DFT results

When the (0 1 0) surface plane of Si₂CGe (Cm, no. 8) (8.6 Å thick film) is calculated with DFT-PBE, the mean distance to the nearest neighbour is 2.005 Å, the distance between the film's outermost nuclei is 8.324 Å and the shortest distance between two atoms is 1.793 Å.

We ran DFT-PBE on the (0 1 0) surface plane of Sb₄SeTe₅ (Cm, no. 8) (4.2 Å thick film) and found that its mean distance to the nearest neighbour is 2.743 Å, its distance between the film's outermost nuclei is 4.603 Å and its shortest distance between two atoms is 2.584 Å.

We ran DFT (LDA) on the (0 0 1) surface plane of Mg₄ZnO₅ (Immm, no. 71) (22.1 Å thick film) and found that its mean distance to the nearest neighbour is 2.054 Å, its distance between the film's outermost nuclei is 20.56 Å and its shortest distance between two atoms is 1.974 Å.

When the (112̄0) surface plane of CoRhAl₄ (R3̄m, no. 166) (6.1 Å thick film) is calculated with DFT-PBE, the mean distance to the nearest neighbour is 2.419 Å, the distance between the film's outermost nuclei is 4.208 Å and the shortest distance between two atoms is 2.384 Å.